First-principles data

Al2SiO5 on GaN(0001), added O atom (bonded to 1 H at 0.96 Å, 1 Ga at 1.89 Å and 1 Al at 1.96 Å; 0.9 Å into the amorphous Al2SiO5 from the interface at the Ga face (0001) of GaN) at a Ga dangling bond (backed by three N) with added OH (charge 0; 0.2 Å into the amorphous Al2SiO5 from the interface at the Ga face (0001) of GaN) in a stack by HSE06 ΔSCF (remark: atoms' shifts narrowly missed their lab check; one small model of the interface) => O 1s core-electron binding energy shift (ΔCEBE), zeroed at the interior average of the amorphous Al2SiO5 film without the defect 0.07 eV
(2×1)-reconstructed Si(100) surface with each dimer atom capped by one F, C atom (in C8H24N4Ta; bonded to 3 H and N; one of 8 alike) of reacted Ta(NMe2)5 (split into C8H24FN4Ta (with F from the slab, with no bond to the surface) and C2H6N (on Si)), adsorbed at an areal density of 0.85/nm² by HSE06 ΔSCF on r²SCAN+rVV10 geometries (remark: its lab check passed, but had no case like this; other products may be lower) => C 1s binding energy (referenced to the vacuum level of the adsorbate-free surface, calibrated to one measured line) 291.07 eV
homogeneous gas reaction Si(CH3)4 + CH3 → Si(CH2)(CH3)3 + CH4 (abstraction route) by ωB97M-V//ωB97X-D3(BJ) => κ_Eck at 100 °C for the highest-lying TS 13, κ_Eck at 200 °C for the highest-lying TS 4.3, κ_Eck at 300 °C for the highest-lying TS 2.6, κ_Eck at 400 °C for the highest-lying TS 2
tetragonal SrTiO3, Ir(Ti) center, charge -1, atom: Sr with 12 O at 2.67 to 2.86 Å and 1 Ir at 3.38 Å, 3.4 Å from the defect by r2SCAN => QTAIM atomic charge of Sr in the ground state 1.62 e, Δq_Bader(Sr) relative to the pristine bulk -0.01 e
interstitial K in amorphous MoN, inserted into the largest voids, then relaxed, average over sites by PBEsol on r²SCAN geometries (remark: the same calculation in r2SCAN missed its lab check; a learned potential made the glass; other atoms move most in some hops; the glass settled further at some sites; single hops understate the barrier to diffusion) => energy barrier of the most facile single hop 1.72 eV
Si•(O₂Si) dangling bond near the Si(111)/SiO2 boundary, 1.4 Å into the amorphous SiO2 from interface 1, total charge 0, reaction: Si• + HF → Si-F + H by HISS (remark: one path at one site in one model; the released atom ends up bonded, not free; not checked against measurements) => E_TS − E_IS 0.24 eV
Si(001)-2×1 surface terminated by a top layer of Ge, otherwise free of adsorbates, reaction SnH2* → SnH* + H* (decomposition of an adsorbed fragment; the group's H moves to a surface Ge atom that is bonded to its site) bridging neighbouring atoms of two dimers in one row (Ge and Ge), in-plane supercell area of 2.36 nm² by RPBE//r²SCAN+rVV10 (remark: r2SCAN+rVV10 missed its lab check on barriers; the reference surface relaxed to a lower form) => E_a 0.53 eV, activation energy of the backward reaction 0.80 eV
cobalt substituted for scandium at the coincidence interface of Al3Sc(111) and oxygen-terminated alpha-quartz SiO2(0001), solute at its lowest-energy site, one per 0.87 nm², with SiO2 strained 1.7% and 1.7% to fit a 3:4 surface-cell match at 30° rotation by r2SCAN (remark: an idealized interface, with no sites tried inside the SiO2; the partner has distorted; a lower structure may exist) => smallest Co-Al spacing around the Co solute 2.28 Å, Bader charge of the Co solute -4.31 e, on-site moment of the Co solute by Hirshfeld population analysis 0.00 μ_B, Voronoi cell volume of the Co solute 12.6 Å³
4H-SiC, Ti(Si)-Cl(C), 4H polytype, charge +2, spin 1/2, on the quasi-cubic site of C and the quasi-cubic site of Si, about Cs symmetry, nucleus: Si with 3 C at 1.82 to 1.83 Å and 1 Cl at 2.28 Å, 3.9 Å from the atom with the most spin, mean of 2 alike by r²SCAN on HSE06 geometries (remark: the isotropic part lacks core polarization) => ²⁹Si isotropic hf coupling (A_xx + A_yy + A_zz)/3 -15.1 MHz, ²⁹Si anisotropic hyperfine parameter b (with A∥ = a + 2b) -1.63 MHz
monoclinic ZrO2, N(O)-Mg(Zr), net charge +3, at the O lattice position having 3 Zr atoms 2.05 to 2.16 Å away by r2SCAN => Q_O (Bader, single atom at r = 3.0 Å from the defect centre) -1.36 e, Q_O (Bader, single atom at r = 3.2 Å from the defect centre) -1.30 e, Q_Zr (Bader, single atom at r = 3.4 Å from the defect centre) 2.63 e, Bader charge of one O atom 3.8 Å from the defect center (lower value of the 2 types at that distance) -1.34 e, net Bader charge of one oxygen atom located 3.8 Å from the center of the defect, for the higher-valued of 2 kinds of site there -1.28 e, Q_Zr (Bader, single atom at r = 3.8 Å from the defect centre) 2.66 e
a parallel bilayer of GaSe-type AlSe on HfSe2 in AbC BccB stacking, sites lettered from the bottom, anions in capitals, strained to a common lattice by optB86b-vdW (remark: not checked against measurements) => E_v vs. top-surface vacuum level -5.619 eV, CBM vs. vacuum (top surface) -5.100 eV
amorphous In-Zn oxide (In:Zn = 1:5), O atom (neighbours Zn at 1.93 Å (which has 4 O), Zn at 1.96 Å (4 O), Zn at 1.99 Å (4 O), Zn at 2.28 Å (4 O)), defect-free, quenched sample 4, 1 eV broadening, energy scale calibrated to ZnO's measured peak by r²SCAN with half a core hole (remark: such values missed their lab check; a learned potential made the glass) => O K-edge absorption onset at a cross section of 0.25 Mb 531.52 eV, O K-edge XAS centroid (528–548 eV) 538.91 eV, O K-edge NEXAFS peak position (1st of 3) 534.1 eV, O K-edge absorption peak energy (2nd of 3 peaks) 537.8 eV, energy of the 3rd of 3 absorption maxima at the oxygen K edge 540.3 eV